First-principles data

CuLu<sub>2</sub>O<sub>4</sub> (I4/mmm, no. 139) was studied in r2SCAN and HSE06, where its strongest IR peak position equals 284 cm-1, its integrated molar absorption coefficient of the strongest IR band equals 1387 km/mol, its total IR intensity equals 4914 km/mol and its highest LO frequency of the IR-active modes equals 729 cm-1. Cs3TaS4 (Pnma, orthorhombic) (T = 300 K) was studied in r2SCAN+rVV10, where its 50% thermal conductivity accumulation frequency at 100 nm grain size equals 26 cm-1 and its 90% thermal conductivity accumulation frequency at 100 nm grain size equals 74 cm-1. Within r2SCAN+rVV10 and r2SCAN, Rb<sub>2</sub>S<sub>3</sub> (Cmc2<sub>1</sub>, no. 36) is found to have a maximum squared thickness-shear coupling factor of 1.2 %, a maximum clamped-film piezoelectric constant e<sub>31</sub>,f of 0.20 C/m² and a max. energy harvesting FoM of 0.76 GPa. Within r2SCAN, GaAuBa (P2<sub>1</sub>3, no. 198) is found to have a critical temperature T<sub>c</sub> (Coulomb pseudopotential μ* = 0.10) of 0.00 K and a critical temperature T<sub>c</sub> (Coulomb pseudopotential μ* = 0.16) of 0.00 K. Within r2SCAN, SnBe<sub>2</sub>SiP<sub>4</sub> (I-4, no. 82) is found to have a single-axis r.m.s. amplitude of vibration of Be at 0 K of 6.7 pm, a single-axis r.m.s. amplitude of vibration of Be at 300 K of 8.8 pm, a single-axis r.m.s. amplitude of vibration of Si at 0 K of 4.7 pm, a single-axis r.m.s. amplitude of vibration of Si at 300 K of 7.3 pm, a single-axis r.m.s. amplitude of vibration of P at 0 K of 4.7 pm and a single-axis r.m.s. amplitude of vibration of P at 300 K of 7.4 pm. Within PBEsol+U, MgMnTiP<sub>3</sub>O<sub>12</sub> (Cc, no. 9) is found to have a strongest IR peak position of 894 cm-1, an integrated molar absorption coefficient of the strongest IR band of 2079 km/mol, a total IR intensity of 21486 km/mol and a highest LO frequency of the IR-active modes of 1236 cm-1. Within r2SCAN, Cu(PF6)F (Imma) is found to have an average on-site force constant of Cu of 223 N/m, an average on-site force constant of P of 851 N/m and an average on-site force constant of F of 219 N/m. Within r2SCAN, sudburyite (PdSb) (P6<sub>3</sub>/mmc, no. 194) is found to have an intrinsic resistivity at 300 K of 15 μΩ cm.